First-principles data

At the HSE06@PBE level, the (001) surface of CsSbO2 (C2/c) (7.1 Å film) shows an electron affinity χ of 1.58 eV.

At the PET-OMAD-S (machine-learned potential) level, a neutral Ti vacancy (next to 4 C and 2 N) in Ti2CN (P-1) (32-atom cell, from the pure elements) shows a defect formation energy of 6.60 eV.

According to DFT (r2SCAN), a neutral V_O center (site 3 of 8) in MgZn7O8 (Pm, monoclinic) (32-atom cell, from the pure elements) (remark: doubtful: it includes the strain energy of another functional's geometry) has a defect formation energy of 4.52 eV.

At the DFT (r2SCAN) level, hexagonal sodium antimonide(0001) surface (P63/mmc, hexagonal) (19.1 Å film) shows an electron affinity χ of 1.86 eV. As measured, Na3Sb (P63/mmc) has an electron affinity of 2.1 eV.

According to DFT (r2SCAN), a 2D sheet of vanadium(III) oxychloride (Pmmn, orthorhombic) (1 layer) has a magnetic moment per atom of 0.67 Bohr magnetons per atom.

According to DFT (PBEsol), the (11-20) surface of R8 Ge (R-3) (12.3 Å film, hydrogen-capped) has an electron affinity χ of 3.99 eV.

At the DFT (PBE) level, Cs2PdI2F4(100) surface (C2/m, monoclinic) (13.3 Å film) shows a surface formation energy of 0.12 J/m².

According to DFT (PBEsol), RuIr(11-20) surface (R-3m, rhombohedral) (8.1 Å film) has an average distance from each atom to its closest neighbor of 2.570 Å, a geometric slab thickness excluding atomic radii of 6.477 Å and a shortest interatomic distance d_min of 2.544 Å.